Computed values

LDA gives neutral carbon in an interstitial position in iridium (calculated in a cell of 27 atoms) an electronic DOS in a window of about ±0.4 eV centered on the Fermi energy of 0.930 states/eV per atom.